{"compound": "Pb2HfTiSe6", "space_group": "P-1", "method": "DFT (PBEsol)", "remark": "doubtful: the cell and its end members may not have kept one structure", "mixing energy relative to PbHfSe3 and PbTiSe3 in the P-1 structure [meV per atom]": 7.225}